* ZrSrN₂ (space group R-3m): r2SCAN meta-GGA formation energy per atom -1.56 eV atom⁻¹
* potassium tetrafluoroargentate(III) (space group P4/mmm): DFT (PBE) formation energy per atom -1.71 eV atom⁻¹
* 2H-niobium disulfide: r2SCAN meta-GGA formation energy per atom -1.21 eV atom⁻¹; vs experimental value: NbS2 (phase not stated): formation enthalpy = -356 kJ/mol, or -1.23 eV/atom (298.15 K)
* BiGd₃ (space group Pm-3m): r2SCAN meta-GGA formation energy per atom -0.52 eV atom⁻¹
* BaAu2 (space group P6/mmm): DFT (PBE) formation energy per atom -0.76 eV atom⁻¹
* OsMoTa₂ (space group Fm-3m): DFT (PBEsol) formation energy per atom -0.38 eV atom⁻¹
* RbSbOF₄ (space group P-1): r2SCAN meta-GGA formation energy per atom -2.55 eV atom⁻¹
* AuBaF (space group P4/nmm): DFT (PBE) formation energy per atom -2.21 eV atom⁻¹
* PdScAs (space group F-43m): r2SCAN+rVV10 formation energy per atom -1.14 eV atom⁻¹
* RaMnAs2 (space group Pmm2): r2SCAN meta-GGA formation energy per atom -0.86 eV atom⁻¹
* CsAgSb (space group Cmcm): r2SCAN meta-GGA formation energy per atom -0.34 eV atom⁻¹
* Ga₃Ir₂Y (space group Cmmm): r2SCAN meta-GGA formation energy per atom -0.65 eV atom⁻¹
* Ag₄La₄O₉ (space group Cm): r2SCAN meta-GGA formation energy per atom -2.20 eV atom⁻¹
* In₂Ba (space group P6₃/mmc): r2SCAN meta-GGA formation energy per atom -0.64 eV atom⁻¹
* RuTa (space group P2/m): DFT (PBE) formation energy per atom -0.32 eV atom⁻¹
* CoTa₂B₂ (space group P4/mbm), NSP calculation: DFT (PBE) formation energy per atom -0.64 eV atom⁻¹